formula; space group; theory; result
HfMoVN3; Imm2; DFT (PBEsol); "mass density 10.11 g/cm3; mean nearest-neighbour distance 2.094 angstrom; a-axis length 3.016 angstrom; b lattice parameter 4.297 angstrom; c-axis lattice parameter 9.314 angstrom; average distance from the Mo site to its 6 nearest neighbors 2.190 angstrom"
CaVBr5Cl; P1; r²SCAN+rVV10; "mass density 3.702 g/cm3; mean nearest-neighbour distance 2.474 angstrom; a-axis length 6.360 angstrom; b lattice parameter 6.726 angstrom; c-axis lattice parameter 6.756 angstrom; average distance from the V site to its 6 nearest neighbors 2.461 angstrom"
cubic antiperovskite Sr3SiO; -; r2SCAN meta-GGA; "mass density 3.992 g/cm3; mean nearest-neighbour distance 2.726 angstrom; a-axis length 5.035 angstrom; average distance from the Si site to its 12 nearest neighbors 3.561 angstrom"
Cr5 Ti1; No. 12; r2SCAN meta-GGA; "mass density 7.093 g/cm3; mean nearest-neighbour distance 2.465 angstrom; a-axis length 8.675 angstrom; b lattice parameter 4.064 angstrom; c-axis lattice parameter 4.987 angstrom; interaxial angle β in the conventional cell 124.9 °"